Computed values

When CoCu5Sn6 [P-3m1] (-1% uniaxial strain along [1-100]) is calculated with PBEsol, the volume is 17.9 Å³/atom. We ran rev-vdW-DF2 on Al1 Ga1 N1 P1 [#25] and found that its volume is 15.3 Å³/atom.